Computed values

Q: What does PBEsol give for Ga2 Ru3 Ta1 (P4/mmm)?
A: The shear modulus (Hill average) is 112.2 GPa, the Young's modulus (Hill average) is 291.7 GPa, the elastic constant C11 is 407.5 GPa, the elastic constant C12 is 167.9 GPa, the elastic constant C13 is 159.7 GPa and the elastic constant C33 is 394.6 GPa.

Task: estimate the PBEsol result for Mg2 O6 Sr1 Te1 (R-3) (at 7.5 GPa).
Answer: volume 12.1 Å³ per atom

Q: What does CAM-B3LYP give for ordered Sr0.5Ca0.5Cl2 (P4/mmm) (1 + 1 superlattice)?
A: The theoretical band gap is 9.31 eV.

Q: What does PBEsol give for Ag1 Au1 Ca2 Te6 Y2 (Amm2) (+2% biaxial strain in the (001) plane)?
A: The energy relative to the unstrained cell is 4.998 meV/atom and the mean in-plane stress, positive in tension is 1.386 GPa.